{"formula": "orthorhombic Bi3AsS6", "sg": "Cmc21", "xc": "BLYP", "computed width of the largest electronic gap close to EF [eV]": 1.382, "computed ε(lowest unoccupied) − ε(highest occupied) [eV]": 1.382}